Calculated properties

CH₃C(C)CHC(CH₃)CH₂O* on Ru(0001); RPBE//rev-vdW-DF2 (remark: the same calculation in rev-vdW-DF2 missed its lab check); formation energy (gas-phase references: CH₄, H₂O, H₂): 7.89 eV
HCO on Mo(110) with 6.2 preadsorbed O atoms per nm², simulation cell of 1.12 nm² in the surface plane; rev-vdW-DF2 (remark: this method missed its lab check on clean surfaces); formation energy (gas-phase references: CH₄, H₂O, H₂): 0.66 eV; ΔΔE_ads vs. clean surface (positive = weaker binding): 0.47 eV
SiHI adsorbate on a Mo/Si-terminated (110) slab of tetragonal MoSi₂; rev-vdW-DF2 (remark: this method missed its lab check; some starts fell apart, so it may be short-lived); formation energy (gas-phase references: SiH₄, HI, H₂): -2.03 eV
CH3CH(CH3)NCH adsorbed on Si-terminated CoSi2(111); r²SCAN+rVV10//rev-vdW-DF2 (remark: the same calculation in rev-vdW-DF2 missed its lab check); formation energy (gas-phase references: CH₄, NH₃, H₂): 3.12 eV
Rh(cyclo[CH2CH2CHCHCH2CHCHCH]) adsorbed on Rh(111) precovered with 4.0 N per nm², simulation cell of 1.01 nm² in the surface plane; rev-vdW-DF2 (remark: this method missed its lab check on clean surfaces); E_form (ref. Rh(s), CH₄(g), H₂(g)): 7.36 eV; ΔΔE_ads vs. clean surface (positive = weaker binding): -0.02 eV
N on O's site in amorphous In-Ga-Zn oxide (In:Ga:Zn = 10:1:1), at an O site originally bonded to In at 2.01 Å, In at 2.12 Å, In at 2.14 Å, Fermi level at the conduction band minimum, against ½N2 and ½O2; hybrid DFT (HSE06) (remark: a learned potential made the glass; not checked against measurements, and a related check on crystals missed; a single hole may be bound too weakly; one site in one model); ΔEf (charge 0): 4.73 eV
ring-C6 adsorbed on Si-terminated Mo3Si(110), ring-C6: a ring of bare carbon atoms; r²SCAN+rVV10//rev-vdW-DF2 (remark: the same calculation in rev-vdW-DF2 missed its lab check); ΔEf [CH₄(g)/H₂(g) reference]: 12.54 eV
interstitial N₂ in an amorphous In–Ga–Zn oxide with atomic ratio In:Ga:Zn = 5:1:3, at a site beside a void where it rests at charge 0 as an N2 molecule, with N bonded to In at 2.63 Å, and N bonded to Zn at 2.14 Å, Fermi level at the conduction band minimum, against N2 gas; DD-PBE0 (remark: a learned potential made the glass; not checked against measurements; without dispersion; one site in one model); ΔEf (charge 0): 2.14 eV
CCN on Al-terminated θ-CuAl₂(001); r²SCAN+rVV10//rev-vdW-DF2 (remark: the same calculation in rev-vdW-DF2 missed its lab check); formation energy (gas-phase references: CH₄, NH₃, H₂): 3.54 eV
an O vacancy near the interface of nitrided SiO2 on the polar faces of 4H-SiC, 3.9 Å into the amorphous SiO2 from interface 1, the Si face, (0001), of 4H-SiC against nitrided SiO2, at a site bonded to 2 Si, Fermi level at the VBM of 4H-SiC, against O2 molecules; DFT (r2SCAN) (remark: one site in one model; not converged with the cell's size; not checked against measurements); ΔEf, charge state +2: 6.31 eV
Ti(CH2)Cl3 adsorbed on Al-terminated Al3Ti(110); r²SCAN+rVV10//rev-vdW-DF2 (remark: the same calculation in rev-vdW-DF2 missed its lab check; some starts fell apart, so it may be short-lived); E_f (vs. Ti(s), CH₄(g), HCl(g), H₂(g)): -4.83 eV
O-site Cl dopant in a-Ga₂O₃, oxygen position formerly bound to four gallium atoms at 1.86, 1.94, 2.05 and 2.08 Å, Fermi level at the bottom of the conduction band, relative to half a molecule each of Cl₂ and O₂; HSE06 (relaxed in HSE06) (remark: a learned potential made the glass; not checked against measurements; one site in one model; the ion has left its site, so it's more like an interstitial near a neutral vacancy; includes a lasting rearrangement of the glass); ΔEf (charge -1): 3.05 eV